Computed values

Sn3Pb3Se2Te4 in C2/m, #12 (+3% (010) biaxial strain, out-of-plane dimension fixed) was studied in LDA, where its calculated smallest valence-to-conduction band gap at the same k-point equals 0.329 eV.
Within DD-RSH-CAM, Ga4InPAs4 in R3m, #160 (-0.75% (0001) biaxial strain) is found to have a calculated smallest valence-to-conduction band gap at the same k-point of 0.930 eV.
CdK2Br2Cl2 in C2/m, #12 (-2.25% (001) biaxial strain, out-of-plane dimension fixed) was studied in DD-r2SCANH, where its calculated smallest valence-to-conduction band gap at the same k-point equals 6.672 eV.
Within HSE06, ordered GaP0.5Sb0.5 in Pmc2_1, #26 is found to have a calculated smallest valence-to-conduction band gap at the same k-point of 0.853 eV.